| Compound | Symmetry | Case | Functional | Remark | Result |
|---|---|---|---|---|---|
| BrCl2I | No. 2 | 4 GPa | rVV10 | - | minimum optical phonon frequency ω_min at the Γ point (imaginary modes negative) 52.60 1/cm |
| CdS3Si | No. 148 | - | r2SCAN+D3(BJ)-ATM | - | minimum optical phonon frequency ω_min at the Γ point (imaginary modes negative) 57.76 1/cm; average high-frequency dielectric constant 7.664; long-wavelength refractive index n∞ averaged over polarisation directions 2.768 |
| Ir5Pt3 | No. 123 | with the lattice vectors of Ir5Rh3 | PBEsol | - | minimum optical phonon frequency ω_min at the Γ point (imaginary modes negative) 57.99 1/cm |
| CsO4Rb2Re | No. 82 | (001) in-plane biaxial strain of +2.4%, no out-of-plane cell relaxation | r²SCAN | - | minimum optical phonon frequency ω_min at the Γ point (imaginary modes negative) 51.23 1/cm; average high-frequency dielectric constant 2.979; long-wavelength refractive index n∞ averaged over polarisation directions 1.726; optical birefringence (extraordinary minus ordinary) -0.044 |
| Al7AuCa2 | No. 99 | - | PET-OMAD-S (machine-learned potential) | - | minimum optical phonon frequency ω_min at the Γ point (imaginary modes negative) 70.90 1/cm |
| palladium diantimonide (PdSb2) | No. 58 | +2.4% [010] uniaxial strain, lateral dimensions fixed | HSE06 | - | minimum optical phonon frequency ω_min at the Γ point (imaginary modes negative) 69.65 1/cm |
| GdNbO4 | I41/amd | on the lattice of GdVO4 | HSE06 | - | minimum optical phonon frequency ω_min at the Γ point (imaginary modes negative) -75.40 1/cm |
| AlLaAgIn | F-43m | - | PBEsol | - | minimum optical phonon frequency ω_min at the Γ point (imaginary modes negative) 85.75 1/cm |
| AgMnO2 | No. 12 | +2% (100) biaxial strain | PBEsol | not the ground state | minimum optical phonon frequency ω_min at the Γ point (imaginary modes negative) 82.37 1/cm |
| B2GaIn3P6 | No. 156 | with the lattice vectors of In3GaB2As6 | PBEsol | - | minimum optical phonon frequency ω_min at the Γ point (imaginary modes negative) 40.90 1/cm |
| CaMgAl | P-62m | - | PET-OMat-S (machine-learned potential) | - | minimum optical phonon frequency ω_min at the Γ point (imaginary modes negative) 114.6 1/cm |
| B2Ba2CdO6 | No. 12 | +3% [010] uniaxial strain | PBEsol | - | minimum optical phonon frequency ω_min at the Γ point (imaginary modes negative) 80.75 1/cm; average high-frequency dielectric constant 3.681; long-wavelength refractive index n∞ averaged over polarisation directions 1.919 |
| ScZrZn2 | Amm2 | - | PET-OMAD-S (machine-learned potential) | - | minimum optical phonon frequency ω_min at the Γ point (imaginary modes negative) 106.3 1/cm |
| 3R-gallium(II) selenide | - | applied [11-20]–[1-100] shear of +1.5% | rVV10 | - | minimum optical phonon frequency ω_min at the Γ point (imaginary modes negative) 54.52 1/cm |
| Ga5P4Sb | No. 44 | - | HSE06 | - | minimum optical phonon frequency ω_min at the Γ point (imaginary modes negative) 64.42 1/cm |
| CaCu2Se4Si | No. 121 | - | r²SCAN | - | minimum optical phonon frequency ω_min at the Γ point (imaginary modes negative) 38.88 1/cm |
| B4Ga3P7 | No. 119 | - | MACE-MPA-0 (machine-learned potential) | - | minimum optical phonon frequency ω_min at the Γ point (imaginary modes negative) 71.51 1/cm |
| BeCd5Se2Te4 | No. 156 | - | r²SCAN | - | minimum optical phonon frequency ω_min at the Γ point (imaginary modes negative) 19.96 1/cm; average κL at 300 K 3.194 W/(m K); 300 K lattice thermal conductivity (LTC) transverse to the c axis 3.429 W/(m K); direction-averaged lattice contribution to the thermal conductivity at 300 K with every element isotopically pure 3.240 W/(m K) |
| CN3TiV3 | No. 221 | - | PBEsol | - | minimum optical phonon frequency ω_min at the Γ point (imaginary modes negative) 189.1 1/cm |
| MgCd5Te6 | C222 | +1.5% shear strain between [010] and [001] | r²SCAN | - | minimum optical phonon frequency ω_min at the Γ point (imaginary modes negative) 35.51 1/cm |
| cubic perovskite BaMoO3 | Pm-3m | -0.5% uniaxial strain along [001] | PET-OMat-S (machine-learned potential) | - | minimum optical phonon frequency ω_min at the Γ point (imaginary modes negative) 126.4 1/cm |
| CuLaSc2 | No. 99 | - | LDA | - | minimum optical phonon frequency ω_min at the Γ point (imaginary modes negative) 78.12 1/cm |
| germanium(IV) fluoride (GeF4) | No. 217 | - | HSE06+D3 | - | minimum optical phonon frequency ω_min at the Γ point (imaginary modes negative) 120.1 1/cm |
| Ti3VC2Ga2 | P3m1 | - | HSE06 | - | minimum optical phonon frequency ω_min at the Γ point (imaginary modes negative) 92.92 1/cm |
| Pb3Se4Sn | No. 123 | - | GFN1-xTB (tight binding) | - | minimum optical phonon frequency ω_min at the Γ point (imaginary modes negative) 26.69 1/cm |
| AgAlSnS4 | I-4 | - | r²SCAN | - | minimum optical phonon frequency ω_min at the Γ point (imaginary modes negative) 57.58 1/cm |
| HgPb2Te4Zn | No. 25 | - | PBEsol | - | minimum optical phonon frequency ω_min at the Γ point (imaginary modes negative) 11.35 1/cm |
| Al3AsInSb3 | No. 156 | with the lattice vectors of InGa3AsSb3 | HSE06 | - | minimum optical phonon frequency ω_min at the Γ point (imaginary modes negative) 35.16 1/cm |
| C4GePb5 | No. 119 | - | PET-MAD-S 1.6 (machine-learned potential) | - | minimum optical phonon frequency ω_min at the Γ point (imaginary modes negative) 30.04 1/cm |
| Be3PbS3Se | No. 156 | - | BLYP+U | - | minimum optical phonon frequency ω_min at the Γ point (imaginary modes negative) 20.56 1/cm |
| Ga2O5Zn2 | No. 160 | +1.5% (10-10) biaxial strain | PBEsol | - | minimum optical phonon frequency ω_min at the Γ point (imaginary modes negative) 63.86 1/cm |
| Ag2BeS4Ti | No. 121 | - | LDA | - | minimum optical phonon frequency ω_min at the Γ point (imaginary modes negative) 47.20 1/cm |